{"compound": "CaMnSi", "space_group": "P4/nmm", "system": "(100) surface, 3.9 Å thick film", "method": "DFT-PBE", "work function [eV]": 2.67}
{"compound": "Fe3Ge", "space_group": "Pm-3m", "system": "(111) surface, 8.3 Å film", "method": "DFT-PBE", "work function [eV]": 4.65}
{"compound": "NiAs-type TiS", "system": "(10-10) surface, 5.5 Å thick film", "method": "DFT-PBE", "work function [eV]": 3.93}
{"compound": "Mn3Sn", "space_group": "P63/mmc", "system": "(0001) surface, 4.2 Å thick film", "method": "DFT-PBEsol", "work function [eV]": 4.53}
{"compound": "WN2", "space_group": "P63/mmc", "system": "(11-20) surface, 8.8 Å thick film", "method": "DFT-PBE", "work function [eV]": 3.89}
{"compound": "Hf2S2SeTe", "space_group": "Pm", "system": "sheet, 1L", "method": "rev-vdW-DF2", "remark": "doubtful", "work function [eV]": 5.13}
{"compound": "NiHgAl4", "space_group": "R-3m", "system": "(11-20) surface, 6.2 Å film", "method": "DFT (LDA)", "work function [eV]": 4.39}
{"compound": "Nb2WVO8", "space_group": "Cmm2", "system": "(010) surface, 3.4 Å thick film", "method": "revPBE", "remark": "not the ground state", "work function [eV]": 4.58}
{"compound": "Y2CO", "space_group": "R-3m", "system": "(10-10) surface, 5.0 Å film", "method": "DFT-PBE", "work function [eV]": 2.71}
{"compound": "RuPdSi4", "space_group": "R-3m", "system": "(11-20) surface, 4.0 Å thick film", "method": "DFT-PBE", "work function [eV]": 4.68}
{"compound": "CoRuAl2", "space_group": "P4/mmm", "system": "(110) surface, 4.1 Å thick film", "method": "PW91", "work function [eV]": 4.55}
{"compound": "CoFe", "space_group": "Cmmm", "system": "(100) surface, 5.6 Å thick film", "method": "DFT-PBEsol", "work function [eV]": 4.24}
{"compound": "RuAl2", "space_group": "I4/mmm", "system": "(110) surface, 13.4 Å thick film", "method": "rSCAN", "work function [eV]": 4.50}
{"compound": "Fe", "system": "(0001) film, ≈10 Å thick, Fe → Co substitution at the outermost Fe sites", "method": "DFT-PBEsol", "remark": "doubtful", "work function [eV]": 5.25}
{"compound": "Mo2P2O", "space_group": "R-3m", "system": "(0001) surface, 6.2 Å thick film", "method": "DFT (LDA)", "work function [eV]": 5.05}
{"compound": "FeMoAs2", "space_group": "Pmn21", "system": "(100) surface, 6.7 Å thick film", "method": "DFT-PBE", "work function [eV]": 4.50}
{"compound": "TaNbAsP", "space_group": "Imm2", "system": "(100) surface, 6.7 Å thick film", "method": "DFT-PBEsol", "work function [eV]": 4.81}
{"compound": "YRu2Si2", "space_group": "I4/mmm", "system": "(100) surface, 8.3 Å thick film", "method": "DFT-PBEsol", "work function [eV]": 4.49}
{"compound": "Sb4Te5Se", "space_group": "Cm", "system": "(010) surface, 6.3 Å thick film", "method": "DFT-PBEsol", "work function [eV]": 4.40}
{"compound": "NiB", "space_group": "Cmcm", "system": "(001) surface, 6.0 Å film", "method": "r2SCAN+rVV10", "work function [eV]": 5.26}
{"compound": "Pd", "system": "(001) surface, 17.7 Å thick film", "method": "DFT-PBEsol", "work function [eV]": 5.20, "experimental value": "Pd (Fm-3m): work function = 5.22 eV (polycrystal, photoelectric effect)"}
{"compound": "beta-Co", "system": "(111) surface, 15.9 Å thick film", "method": "DFT-PBEsol", "remark": "doubtful", "work function [eV]": 4.33, "experimental value": "Co (fcc, Fm-3m): work function = 5 eV"}
{"compound": "Cu", "system": "(111) surface, 6.2 Å thick film", "method": "DFT-PBEsol", "work function [eV]": 4.86, "experimental value": "work function = 4.94 eV (single crystal, (111) face, clean surface)"}
{"compound": "TiSnSe4", "system": "point defect Bi_Se (next to 1 Sn and 2 Ti) in a sheet, with 12.5% bismuth", "method": "DFT-r2SCAN", "remark": "doubtful", "work function [eV]": 5.20}
{"compound": "HfSnS2Se2", "space_group": "Pm", "system": "sheet, 1 layer", "method": "optB88-vdW", "remark": "doubtful", "work function [eV]": 6.26}
{"compound": "rocksalt HfC", "system": "(001) surface, 7.0 Å thick film", "method": "DFT-PBEsol", "work function [eV]": 3.94, "experimental value": "HfC (Fm-3m): work function = 3.47 eV (298 K)"}
{"compound": "Ge3C", "space_group": "P-4m2", "system": "(100) surface, 16.3 Å thick film", "method": "DFT-PBEsol", "work function [eV]": 4.40}
{"compound": "CsCl-type MgLi", "system": "(110) surface, 19.4 Å thick film", "method": "DFT-PBEsol", "work function [eV]": 3.71}
{"compound": "NbC", "space_group": "P63/mmc", "system": "(11-20) surface, 6.2 Å thick film", "method": "DFT-PBEsol", "work function [eV]": 3.95, "experimental value": "NbC (Fm-3m): work function = 4.02 eV (298 K)"}
{"compound": "Ta4SeS", "system": "sheet", "method": "DFT-PBE", "remark": "doubtful", "work function [eV]": 3.64}
{"compound": "MoReS4", "space_group": "Cm", "system": "sheet, 1L", "method": "rev-vdW-DF2", "work function [eV]": 4.74}
{"compound": "monoclinic CoGe", "space_group": "C2/m", "system": "(100) surface, 5.6 Å thick film", "method": "DFT (LDA)", "work function [eV]": 4.75}